DFT results

Q: What does DD-RSH-CAM give for a Fe atom occupying a Sb lattice site in CdSbS2Cl [Pnma, #62]?
A: The E(0/1-) - E_VBM is 0.88 eV and the E_CBM - E(0/1-) is 1.77 eV.